Computed values

GGA-PBEsol gives the trigonal CGeSi6(11-20) surface (space group P3m1) (7.4 Å slab) an ionization energy of 4.87 eV. HSEsol predicts that a (0001) film of Cu3Sn (about 8 Å thick) has a calculated energy gap of 0.00 eV. GGA-PBE predicts that a (100) slab of W3Mo2 (approximately 13 Å thick, {211} in cubic notation) has a unit-cell edge length a of 2.747 Å, a unit-cell edge length b of 4.486 Å, an average nearest-neighbour interatomic distance of 2.645 Å and a thickness t measured between outermost atomic centres of 11.30 Å. GGA-PBE gives the V_Al× defect (site 2 of 5) in trigonal WMoAl10 (space group P312) (36-site supercell, all Δμ = 0 relative to the elemental phases) a ΔEf of 1.84 eV.